Simulation summary

r2SCAN+U+rVV10 predicts that MoSeF7 (P21) has a maximum local magnetic moment of 1.74 Bohr magnetons, a μ_0M_s of 0.00 T and an E(lowest non-FM order) − E(FM) of -8 meV per magnetic atom.